{"formula": "Mg2 Mo1 Ni9", "sg": "R3m, #160", "xc": "r²SCAN + spin-orbit coupling", "anisotropy constant K [MJ/m³]": 0.043, "magnetocrystalline energy [meV per magnetic atom]": 0.0037}
{"formula": "Ca2 Cl1 Fe1 O3", "sg": "P4/nmm, #129", "xc": "r²SCAN + spin-orbit coupling", "anisotropy constant K [MJ/m³]": -0.23, "magnetocrystalline energy [meV per magnetic atom]": -0.15}
{"formula": "Cr1 F8 Ga1 Na2", "sg": "Cmmm, #65", "xc": "r²SCAN + spin-orbit coupling", "anisotropy constant K [MJ/m³]": 0.051, "magnetocrystalline energy [meV per magnetic atom]": 0.048}
{"formula": "Co3 Fe1", "sg": "P2/m, #10", "xc": "r²SCAN + spin-orbit coupling", "anisotropy constant K [MJ/m³]": 0.13, "magnetocrystalline energy [meV per magnetic atom]": 0.0088, "μ₀H_a [T]": 0.14, "theoretical maximum energy product [kJ/m³]": 236}
{"formula": "Co1 Zn1 Zr2", "sg": "P4/mmm, #123", "xc": "r²SCAN + spin-orbit coupling", "anisotropy constant K [MJ/m³]": 0.072, "magnetocrystalline energy [meV per magnetic atom]": 0.031}
{"formula": "Fe1 N1 Ni2 Pt1", "sg": "P4/mmm, #123", "xc": "r²SCAN + spin-orbit coupling", "anisotropy constant K [MJ/m³]": -0.76, "magnetocrystalline energy [meV per magnetic atom]": -0.26}
{"formula": "Co12 Cr1 V3", "sg": "P4/mmm, #123", "xc": "r²SCAN + spin-orbit coupling", "anisotropy constant K [MJ/m³]": 0.024, "magnetocrystalline energy [meV per magnetic atom]": 0.0016, "μ₀H_a [T]": 0.14, "magnetic hardness parameter κ": 0.40, "theoretical maximum energy product [kJ/m³]": 32}
{"formula": "Ni1 Pt2 V1", "sg": "I4/mmm, #139", "xc": "r²SCAN + spin-orbit coupling", "anisotropy constant K [MJ/m³]": 1.84, "magnetocrystalline energy [meV per magnetic atom]": 0.62}